First-principles data

- B₁₈Ba₂Ca₇S₃₆ in P3̄, No. 147: hybrid DFT (HSE06) net moment 0.00 μB/atom
- Zr4CN3 in R-3m: DFT (PBEsol) net moment 0.00 μB/atom
- Cu₂LaSb₂ in P4/nmm, No. 129: DFT (r2SCAN) net moment 0.00 μB/atom
- NaO₆SbTi₂ in R3, No. 146: DFT (r2SCAN) net moment 0.00 μB/atom
- YRh3H in Pm-3m: DFT (r2SCAN) net moment 0.00 μB/atom
- BaO₅Tb₂Zn in Pnma, No. 62: DFT (r2SCAN) (remark: 4f moments left out) net moment 0.00 μB/atom
- Cs2Ca(TeO3)2 in R-3m: r²SCAN+rVV10 net moment 0.00 μB/atom
- CoSbS in P213: DFT (r2SCAN) net moment 0.00 μB/atom
- CaSn4 in I4/m: DFT (r2SCAN) net moment 0.00 μB/atom
- ThIrSi3 in I4mm: r²SCAN+rVV10 net moment 0.00 μB/atom
- CNRbS in R3m, No. 160: r²SCAN+rVV10 net moment 0.00 μB/atom
- CsLaO₂ in R3m, No. 160: DFT (r2SCAN) net moment 0.00 μB/atom
- InLi₂Sn in F4̄3m, No. 216: DFT (PBE) net moment 0.00 μB/atom
- Na₂Se₃Sn in Cc, No. 9: r²SCAN+rVV10 net moment 0.00 μB/atom
- H₃PdSc in Cmcm, No. 63: DFT (r2SCAN) net moment 0.00 μB/atom
- B₂NbZr in Amm2, No. 38: DFT (PBE) net moment 0.00 μB/atom
- Li₂O₅Sc₃ in C2/m, No. 12: DFT (PBEsol) net moment 0.00 μB/atom
- InNi₄Sc in F4̄3m, No. 216: r²SCAN+rVV10 net moment 0.00 μB/atom
- Ge₄Ir₂PaY in Immm, No. 71: DFT (PBEsol) net moment 0.00 μB/atom
- Al₂PdRu in P4/mmm, No. 123: DFT (r2SCAN) net moment 0.00 μB/atom
- Ag₂Na in Fd3̄m, No. 227: DFT (r2SCAN) net moment 0.00 μB/atom
- RhIrCuSn in F-43m: DFT (PBEsol) net moment 0.00 μB/atom
- MgZnTh2N4 in Pmc21: DFT (r2SCAN) net moment 0.00 μB/atom
- YSe2 in P4/nmm: optB86b-vdW net moment 0.00 μB/atom
- Cs2ScInF6 in Fm-3m: r²SCAN+rVV10 net moment 0.00 μB/atom
- KMo₂O₈Sc in P3̄m1, No. 164: DFT (r2SCAN) net moment 0.00 μB/atom
- Ta4CoP in P4/mcc: DFT (r2SCAN) net moment 0.00 μB/atom
- B2 ClNa: r²SCAN+rVV10 net moment 0.00 μB/atom
- Ba₂BiS₄Tl in P2/c, No. 13: r²SCAN+rVV10 net moment 0.00 μB/atom
- CaHI in P4/nmm: HSE06+D3 net moment 0.00 μB/atom
- SrAg2Se2 in P-3m1: r²SCAN+rVV10 net moment 0.00 μB/atom
- H₂Mo in P6₃mc, No. 186: DFT (r2SCAN) net moment 0.00 μB/atom